Relaxed structures from a DFT study of the aqueous cleavage of the Si-O bond of Si(OSiH3)F2-OSiH3 (a cluster model of SiO2) by H3PO4; 3 further explicit waters

They can include metastable forms and fragments. Learned potentials proposed many of the starting structures.

An intermediate (2 F, 15 H, 9 O, 1 P and 3 Si atoms, singlet), relaxed in B3LYP-D4 in a continuum of water:
30
pbc="F F F"
F 2.205 -1.038 2.448
Si 0.861 -0.465 1.603
F -0.053 -1.65 2.272
O 0.946 1.013 2.312
Si 0.088 2.424 2.241
O 1.576 -0.733 0.129
Si 2.975 -1.529 -0.293
O -0.656 0.083 0.71
P -2.041 -0.452 0.395
O -2.909 -0.698 1.682
O -2.838 0.61 -0.377
O -1.99 -1.811 -0.341
O -1.496 2.226 -1.69
O -0.689 -1.893 -2.494
O 0.531 0.518 -2.134
H -1.31 2.225 2.688
H 0.098 2.99 0.871
H 0.765 3.368 3.16
H 4.168 -0.809 0.208
H 2.995 -1.547 -1.773
H 2.96 -2.916 0.223
H -0.004 -2.58 -2.475
H -2.589 -1.397 2.28
H 1.283 0.777 -2.689
H -0.682 1.69 -1.891
H -2.278 1.336 -0.931
H -1.435 -1.867 -1.23
H -0.2 -1.031 -2.507
H -1.195 2.95 -1.117
H 0.915 0.207 -1.282

An intermediate (2 F, 15 H, 9 O, 1 P and 3 Si atoms, singlet), relaxed in B3LYP-D4 in a continuum of water:
30
pbc="F F F"
F -1.101 0.131 -2.072
Si -1.166 -0.477 -0.496
F -2.735 -0.836 -0.641
O -1.224 -1.175 1.24
Si -0.302 -2.487 1.808
O -0.01 -1.601 -0.772
Si 0.875 -2.226 -2.026
O -0.659 2.218 2.373
P -0.003 1.909 1.082
O 1.345 1.143 1.286
O 0.27 3.205 0.236
O -0.892 1.03 0.136
O 2.784 1.133 -0.839
O -2.413 0.222 2.942
O 0.705 2.32 -2.236
H -0.738 -2.628 3.215
H -0.638 -3.7 1.041
H 1.137 -2.173 1.749
H -0.027 -2.683 -3.108
H 1.631 -3.371 -1.473
H 1.812 -1.204 -2.546
H -1.783 -0.631 1.951
H 1.95 1.081 0.458
H 0.444 3.011 -0.735
H -3.318 0.458 2.684
H 3.026 0.259 -1.183
H 2.151 1.508 -1.494
H -1.877 1.052 2.847
H 0.017 1.643 -2.392
H 0.738 2.871 -3.033

The products' complex (2 F, 15 H, 9 O, 1 P and 3 Si atoms, singlet), relaxed in B3LYP-D4 in a continuum of water:
30
pbc="F F F"
F 3.421 -0.044 0.539
Si 2.043 0.081 -0.267
F 2.368 -0.542 -1.692
O 1.66 1.615 -0.318
Si 0.96 2.972 -0.975
O -0.467 0.313 -2.015
Si -0.603 -1.053 -2.933
O 0.734 -1.588 2.866
P -0.072 -1.041 1.651
O -0.773 0.249 1.866
O -0.958 -2.248 1.253
O 0.996 -0.901 0.47
O -2.408 0.833 -0.212
O -2.996 -1.8 -0.194
O 2.793 -0.21 3.569
H 1.678 4.126 -0.39
H -0.466 3.021 -0.6
H 1.132 2.956 -2.442
H -0.283 -2.276 -2.156
H -1.98 -1.189 -3.477
H 0.359 -0.92 -4.05
H 1.537 -1.027 3.161
H -1.87 0.788 0.617
H -1.796 -2.067 0.668
H -1.202 0.533 -1.388
H -2.891 1.672 -0.196
H -3.005 -0.813 -0.249
H -3.817 -2.047 0.259
H 2.549 0.688 3.85
H 3.357 -0.081 2.787
